{"formula": "glassy InGaZnO₄", "case": "In atom (neighbours O at 2.10, 2.11, 2.13, 2.17 and 2.21 Å; nearest metal Zn at 3.16 Å; 5.15 Å from the defect) at an O vacancy holding one H (charge 0; as H on metal; the missing O was bonded to 1 In, 1 Ga and 1 Zn; nearest metals In at 1.9 Å, Zn at 2.0 Å, Ga at 2.3 Å, In at 2.8 Å and In at 3.5 Å)", "xc": "HSE06 on r²SCAN geometries", "remark": "not checked against measurements; a learned potential made the glass; it may ionize in a larger cell; this method's Ga and In couplings were 30 to 70% too small in two measured radicals; the isotropic part lacks core polarization; this form is never the stable one in HSE06", "¹¹⁵In isotropic hyperfine coupling constant [MHz]": 157, "smallest-magnitude eigenvalue of the In-115 hyperfine matrix [MHz]": 155, "principal ¹¹⁵In hyperfine coupling constant of intermediate magnitude [MHz]": 155, "principal ¹¹⁵In hyperfine coupling constant of greatest magnitude [MHz]": 161}
{"formula": "amorphous 2:1:2 indium-gallium-zinc oxide", "case": "In atom (neighbours O at 2.09, 2.12, 2.13, 2.21, 2.23 and 2.46 Å; nearest metal Zn at 2.88 Å; 5.36 Å from the defect) at an O vacancy holding one H (charge 0; as H on metal; the missing O was bonded to 2 In and 1 Ga; nearest metals Ga at 1.6 Å, In at 1.8 Å, In at 3.2 Å, Ga at 3.2 Å and Zn at 3.5 Å)", "xc": "HSE06 on r²SCAN geometries", "remark": "not checked against measurements; a learned potential made the glass; this method's Ga and In couplings were 30 to 70% too small in two measured radicals; the isotropic part lacks core polarization; this form is never the stable one in HSE06", "¹¹⁵In isotropic hyperfine coupling constant [MHz]": 57.4, "smallest-magnitude eigenvalue of the In-115 hyperfine matrix [MHz]": 55.9, "principal ¹¹⁵In hyperfine coupling constant of intermediate magnitude [MHz]": 56.0, "principal ¹¹⁵In hyperfine coupling constant of greatest magnitude [MHz]": 60.3}
{"formula": "amorphous In-Ga oxide (In:Ga = 1:5)", "case": "In atom (neighbours O at 2.08, 2.09, 2.14, 2.19 and 2.43 Å; nearest metal Ga at 3.33 Å; 3.09 Å from the defect) at interstitial H (charge 0; as H on metal; nearest metals Ga at 2.1 Å, Ga at 2.2 Å, Ga at 2.9 Å, Ga at 2.9 Å and In at 3.1 Å)", "xc": "HSE06 on r²SCAN geometries", "remark": "a learned potential made the glass; the structure isn't a minimum in HSE06; this method's Ga and In couplings were 30 to 70% too small in two measured radicals; the isotropic part lacks core polarization; this form is never the stable one in HSE06", "¹¹⁵In isotropic hyperfine coupling constant [MHz]": -41.1, "smallest-magnitude eigenvalue of the In-115 hyperfine matrix [MHz]": -39.9, "principal ¹¹⁵In hyperfine coupling constant of intermediate magnitude [MHz]": -40.2, "principal ¹¹⁵In hyperfine coupling constant of greatest magnitude [MHz]": -43.1}
{"formula": "amorphous 5:1:3 indium-gallium-zinc oxide", "case": "In atom (neighbours O at 2.06, 2.09, 2.13, 2.19 and 2.34 Å; nearest metal Zn at 3.13 Å; 4.54 Å from the defect) at an O vacancy (charge +1; the missing O was bonded to 2 In and 2 Zn; nearest metals Zn at 2.0 Å, Zn at 2.0 Å, In at 2.5 Å, In at 2.7 Å and Zn at 2.8 Å)", "xc": "HSE06 on r²SCAN geometries", "remark": "not checked against measurements; a learned potential made the glass; it may ionize in a larger cell; this method's Ga and In couplings were 30 to 70% too small in two measured radicals; the isotropic part lacks core polarization; this form is never the stable one in HSE06", "¹¹⁵In isotropic hyperfine coupling constant [MHz]": 117, "smallest-magnitude eigenvalue of the In-115 hyperfine matrix [MHz]": 115, "principal ¹¹⁵In hyperfine coupling constant of intermediate magnitude [MHz]": 116, "principal ¹¹⁵In hyperfine coupling constant of greatest magnitude [MHz]": 120}
{"formula": "amorphous 1:1:2 indium-gallium-zinc oxide", "case": "In atom (neighbours O at 2.14, 2.14, 2.15, 2.16, 2.33 and 2.35 Å; nearest metal In at 3.17 Å; 2.94 Å from the defect) at interstitial H (charge 0; as H on metal; nearest metals Zn at 1.8 Å, Ga at 2.7 Å, Zn at 2.9 Å, In at 2.9 Å and In at 3.2 Å)", "xc": "r2SCAN", "remark": "a learned potential made the glass; the structure isn't a minimum in HSE06; this method's Ga and In couplings were 30 to 70% too small in two measured radicals; the isotropic part lacks core polarization; this form is never the stable one in HSE06", "¹¹⁵In isotropic hyperfine coupling constant [MHz]": -37.1, "smallest-magnitude eigenvalue of the In-115 hyperfine matrix [MHz]": -36.1, "principal ¹¹⁵In hyperfine coupling constant of intermediate magnitude [MHz]": -37.1, "principal ¹¹⁵In hyperfine coupling constant of greatest magnitude [MHz]": -38.1}
{"formula": "amorphous 2:1:3 indium-gallium-zinc oxide", "case": "In atom (neighbours O at 2.03, 2.15, 2.16, 2.16 and 2.30 Å; nearest metal Ga at 3.08 Å; 6.15 Å from the defect) at an O vacancy (charge +1; the missing O was bonded to 3 In and 1 Zn; nearest metals In at 2.3 Å, In at 2.4 Å, Zn at 2.5 Å, In at 2.8 Å and Ga at 3.0 Å)", "xc": "HSE06 on r²SCAN geometries", "remark": "not checked against measurements; a learned potential made the glass; this method's Ga and In couplings were 30 to 70% too small in two measured radicals; the isotropic part lacks core polarization; this form is never the stable one in HSE06", "¹¹⁵In isotropic hyperfine coupling constant [MHz]": 28.0, "smallest-magnitude eigenvalue of the In-115 hyperfine matrix [MHz]": 27.4, "principal ¹¹⁵In hyperfine coupling constant of intermediate magnitude [MHz]": 27.9, "principal ¹¹⁵In hyperfine coupling constant of greatest magnitude [MHz]": 28.9}
{"formula": "amorphous 3:1:2 indium-gallium-zinc oxide", "case": "In atom (neighbours O at 2.05, 2.09, 2.12, 2.32, 2.38 and 2.48 Å; nearest metal Zn at 3.13 Å; 4.02 Å from the defect) at an O vacancy (charge +1; the missing O was bonded to 1 In, 1 Ga and 2 Zn; nearest metals Ga at 1.8 Å, In at 2.0 Å, Zn at 2.6 Å, Zn at 2.8 Å and Zn at 2.9 Å)", "xc": "LAK on r²SCAN geometries", "remark": "not checked against measurements; a learned potential made the glass; the structure isn't a minimum in HSE06; the isotropic part lacks core polarization; this form is never the stable one in HSE06", "¹¹⁵In isotropic hyperfine coupling constant [MHz]": 66.5, "smallest-magnitude eigenvalue of the In-115 hyperfine matrix [MHz]": 61.4, "principal ¹¹⁵In hyperfine coupling constant of intermediate magnitude [MHz]": 62.8, "principal ¹¹⁵In hyperfine coupling constant of greatest magnitude [MHz]": 75.3}
{"formula": "amorphous In-Zn mixed oxide with a molar In-to-Zn ratio of 1:1", "case": "In atom (neighbours O at 2.07, 2.14, 2.18 and 2.25 Å; H at 1.83 Å; nearest metal Zn at 2.98 Å; 1.83 Å from the defect) at an O vacancy holding two H (charge +1; as two H on metals; the missing O was bonded to 2 In and 1 Zn; nearest metals Zn at 1.8 Å, In at 2.1 Å, In at 2.2 Å, In at 3.2 Å and In at 3.4 Å)", "xc": "HSE06 on r²SCAN geometries", "remark": "a learned potential made the glass; the structure isn't a minimum in HSE06; this method's Ga and In couplings were 30 to 70% too small in two measured radicals; the isotropic part lacks core polarization; this form is never the stable one in HSE06", "¹¹⁵In isotropic hyperfine coupling constant [MHz]": 38.0, "smallest-magnitude eigenvalue of the In-115 hyperfine matrix [MHz]": 30.4, "principal ¹¹⁵In hyperfine coupling constant of intermediate magnitude [MHz]": 31.5, "principal ¹¹⁵In hyperfine coupling constant of greatest magnitude [MHz]": 52.0}